Calculated properties

| Crystal | Space group | System | Method | Remark | Result |
|---|---|---|---|---|---|
| Co3Ag2Cu3 | Cm, monoclinic | neutral cobalt-on-silver antisite (Co_Ag) (site 2 of 2), 24-site supercell, all Δμ = 0 relative to the elemental phases | DFT-PBEsol | - | E_f -0.40 eV |
| LiNbIrAl | F-43m, cubic | (110) facet, film thickness 6.5 Å | vdW-DF-C09 | doubtful: it includes the strain energy of another functional's geometry | γ_surf 2.61 J m⁻² |